First-principles data

HSE06 on r2SCAN geometries predicts that an O atom (bonded to 4 In; 3.20 Å from the defect) at interstitial H (charge +1; as a hydroxyl; nearest metals Ga at 2.5 Å, In at 2.6 Å, In at 2.6 Å, In at 2.9 Å and In at 3.1 Å) in amorphous In-Ga-Zn oxide (In:Ga:Zn = 5:1:3) (remark: such values missed their lab check; a learned potential made the glass) has a quadrupole coupling C_Q of ¹⁷O of -1.87 MHz.
DFT-r2SCAN predicts that Mg at the Hf position neighboring an interstitial H atom in ordered Hf0.5Zr0.5O2 (Pc, monoclinic) (spin magnetic moments of 1 and 0 μB in charge states 0 and -1, respectively, metastable in charge state -1) (remark: one charge is never the lowest (negative U); from an extrapolated curve; such barriers missed their lab check, and real ones can be far lower) has a Marcus capture barrier (electron capture at charge 0) of 2.46 eV.